Computed values

r²SCAN+U predicts that MgNiSi2O6 [C2/c, #15] has a density of 3.89 g/cm³ and an energy above competing phases of 14 meV/atom.

r²SCAN gives SrLaEuNbO6 [P-1, #2] a density of 6.32 g/cm³, an energy above competing phases of 28 meV/atom and a cohesive energy of 6.42 eV/atom.

Measurements on La2TiO5 (Pnma) find a density of 5500 kg/m³. r²SCAN predicts that orthorhombic La2TiO5 has a density of 5.44 g/cm³, an energy above competing phases of -24 meV/atom and a cohesive energy of 7.02 eV/atom.

r²SCAN gives ScZnAl [Immm] a density of 4.29 g/cm³, an energy above competing phases of 22 meV/atom, a cohesive energy of 3.50 eV/atom and a states at Fermi level of 0.57 per eV per atom.

r²SCAN predicts that BaNi2F6 [P-31m, #162] has a density of 4.50 g/cm³, an energy above competing phases of 32 meV/atom and a cohesive energy of 4.74 eV/atom.

r²SCAN predicts that PbTi2O6 [Pbcn, #60] has a density of 6.54 g/cm³, an energy above competing phases of 13 meV/atom and a cohesive energy of 5.77 eV/atom.

r²SCAN predicts that L1₂-ordered Pt3Ag has a density of 18.42 g/cm³, a cohesive energy of 4.97 eV/atom and a states at Fermi level of 0.81 per eV per atom.

r²SCAN+U predicts that Ho3WO7 [C222_1, #20] has a density of 9.28 g/cm³ and an energy above competing phases of 21 meV/atom.

r²SCAN gives Zr4Fe4Si7 [I4/mmm, #139] a density of 6.06 g/cm³, an energy above competing phases of -15 meV/atom and a states at Fermi level of 0.38 per eV per atom.

r²SCAN+rVV10 gives MgCd2Te3 [Imm2] a density of 5.12 g/cm³, an energy above competing phases of 2 meV/atom and a cohesive energy of 2.68 eV/atom.

r²SCAN+rVV10 gives Sr2Ca3Bi4 [P2_1/c, #14] a density of 6.22 g/cm³, an energy above competing phases of -16 meV/atom and a cohesive energy of 3.37 eV/atom.

Experimentally, CaMnSi2O6 (C2/c) has a density of 3.52 g/cm³ (johannsenite). r²SCAN+U gives CaMnSi2O6 [C2/c, #15] a density of 3.55 g/cm³.

Measurements on Tb3CuSnSe7 (P63) find a density of 7.0319 g/cm³ (hexagonal, calculated from lattice parameters). r²SCAN+rVV10 predicts that Tb3CuSnSe7 [P6_3, #173] has a density of 6.99 g/cm³ and an energy above competing phases of 8 meV/atom.

r²SCAN gives Ti6Rh7Al16 [Fm-3m, #225] a density of 5.47 g/cm³, an energy above competing phases of 19 meV/atom, a cohesive energy of 5.07 eV/atom and a states at Fermi level of 0.54 per eV per atom.

r²SCAN+rVV10 predicts that Sc2BiTe [P6_3/mmc, #194] has a density of 6.79 g/cm³, an energy above competing phases of 12 meV/atom, a cohesive energy of 4.49 eV/atom and a states at Fermi level of 0.61 per eV per atom.

r²SCAN+rVV10 predicts that Mg4CdTe5 [P3m1, #156] has a density of 4.18 g/cm³, an energy above competing phases of 2 meV/atom and a cohesive energy of 3.02 eV/atom.

r²SCAN+rVV10 gives AgTaWO6 [R3, #146] a density of 8.24 g/cm³, an energy above competing phases of 28 meV/atom and a cohesive energy of 6.39 eV/atom.

r²SCAN gives HoMoN2 [Pnma, #62] a density of 10.15 g/cm³, an energy above competing phases of -77 meV/atom and a states at Fermi level of 0.07 per eV per atom.

r²SCAN predicts that YMo2Al4 [I4/mmm, #139] has a density of 5.36 g/cm³, an energy above competing phases of 9 meV/atom, a cohesive energy of 4.67 eV/atom and a states at Fermi level of 0.45 per eV per atom.

r²SCAN+rVV10 predicts that Mg4Te3S [Pmm2] has a density of 3.51 g/cm³, an energy above competing phases of 44 meV/atom and a cohesive energy of 3.38 eV/atom.

r²SCAN+U predicts that Cr2SnTeO8 [Cmmm, #65] has a density of 6.09 g/cm³ and an energy above competing phases of 44 meV/atom.

r²SCAN+rVV10 predicts that Ta4CoAs [I422, #97] has a density of 15.00 g/cm³, an energy above competing phases of -52 meV/atom, a cohesive energy of 7.30 eV/atom and a states at Fermi level of 0.31 per eV per atom.

r²SCAN gives Ba8Nb7O24 [P-3m1] a density of 6.42 g/cm³, an energy above competing phases of -1 meV/atom, a cohesive energy of 6.50 eV/atom and a states at Fermi level of 0.12 per eV per atom.

r²SCAN+rVV10 gives Sc4Sb3S [Cmmm, #65] a density of 5.15 g/cm³, an energy above competing phases of 60 meV/atom, a cohesive energy of 4.87 eV/atom and a states at Fermi level of 0.29 per eV per atom.